When a (100)-oriented surface of orthorhombic copper indium ditelluride (CuInTe2) in Pmn21 (thickness t = 4.4 Å) is calculated with HSE06, the electron affinity is 3.78 eV.
We ran vdW-DF-C09 on monoclinic AgCa2GaN(001) surface in P21/m (thickness t = 22.1 Å) and found that its density of states within about 0.2 eV of the Fermi level is 0.322 states/eV per atom.
We ran PBEsol on orthorhombic Hf3MgN in Cmcm and found that its lowest optical phonon at the zone centre (negative if imaginary) is 77.73 cm⁻¹.
We ran vdW-DF on orthorhombic F8MgSrZn2(010) surface in Cmmm (thickness t = 3.5 Å) and found that its electron affinity is 2.93 eV.
We ran B3LYP on monoclinic AsFr4HgP in P21/m and found that its calculated band gap is 1.14 eV.
We ran PBEsol on a neutral I vacancy in Mo3Se3I in R-3 (28-atom cell, from the pure elements) and found that its formation energy is 2.95 eV.
When the neutral Vac_{Cu} defect in a sheet of copper monoiodide (CuI) (supercell of 36 atoms) is calculated with LDA (remark: doubtful), the work function is 5.14 eV.
When Na2Li2ZrO4 in C2/m is calculated with r2SCAN, the lattice constant a is 10.93 Å, the lattice constant b is 3.223 Å and the lattice constant c is 7.767 Å.
We ran PBEsol on monoclinic AlGe2V8(110) surface in C2/m (thickness t = 7.9 Å) and found that its work function is 3.97 eV.
We ran HSE06 on the neutral Vac_{Ni} defect (site 1 of 3) in monoclinic CoGe4Ni3 in Pm (32-atom cell, μi = μi(pure element)) (remark: doubtful: it includes the strain energy of another functional's geometry) and found that its formation energy is 1.44 eV.
When monoclinic Ga7Zr3(110) surface in C2/m (thickness t = 7.7 Å) is calculated with WC, the work function is 3.86 eV.
When orthorhombic Ag3AuMg in Cmcm is calculated with MACE-MPA-0 (machine-learned potential) (remark: without LO-TO splitting), the highest zone-center phonon is 199 cm⁻¹.